Computed values

| Formula | Case | Theory | Remark | Length of the new O-Hf bond in the product [angstrom] |
|---|---|---|---|---|
| amorphous HfO<sub>2</sub> surface bearing 6.7 OH groups per nm² | reaction C6H13S* + H2O → HexSH + OH* at a full inhibitor layer of hexanethiol (bound by HexSH + OH* → C6H13S* + H2O; 4.2 per nm²), surface cell area 1.19 nm² | r²SCAN+rVV10 | one patch of a glass that a learned potential made | 2.09 |